pristine iridium (111) substrate, surface Ir atom (bonded to 9 Ir, and to O of the adsorbate; 0.1 Å above the adsorbate-free surface's top heavy atom; one of 2 alike) beside the adsorbed product of the step H2O → OH* + H* (H2O dissociates at a bond to H), surface coverage 0.98 nm⁻² by r²SCAN ΔSCF on r²SCAN+rVV10 geometries (remark: the product may have lower forms) -> binding energy Eb of the iridium 4f7/2 level with respect to the Fermi energy after calibration to one experimental line 60.60 eV, XPS chemical shift of Ir 4f7/2 from the substrate component -0.21 eV, initial-state component of the Ir 4f7/2 binding energy shift with respect to the substrate line -0.23 eV, final-state component of the Ir 4f7/2 CLS (referenced to the substrate line) 0.02 eV